Calculated properties

1. SiO2(101) surface in the α-cristobalite phase with a silanol number of 4.9 OH/nm² (single silanols), etch step (*O)3SiF + PF3(g) → (*O)2SiF2 + *OPF2 (PF3 breaking the Si-O back bond), 1.63 nm² cell: HSE06-D3(BJ)//r2SCAN+rVV10 (remark: not checked against measurements) adsorption energy E_ads before reaction (negative = exothermic) -0.31 eV, ΔE_rxn from isolated reactants to product 0.54 eV
2. Si(100)-(2×1), with one F on each dimer atom, etch step (*Si)GeF3 + F2(g) → *SiF + GeF4(g) (F2 breaking the last Ge-Si back bond; once the site has reacted with 2 F2; Ge in place of the reacting Si atom), 1.18 nm² cell: rev-vdW-DF2//r2SCAN+rVV10 (remark: not checked against measurements) E_ads before reaction (negative = bound) -0.07 eV, reaction energy from the separated reactants to the separated products -5.92 eV